We ran rev-vdW-DF2 on chd adsorbed on Ru(0001) precovered with 11.8 H per nm² (1.02 nm² cell, chd: 1,3-cyclohexadiene) and found that its minimum bond length from adsorbed-species carbon to surface ruthenium is 2.19 Å and its longest intra-adsorbate C-C bond length is 1.53 Å.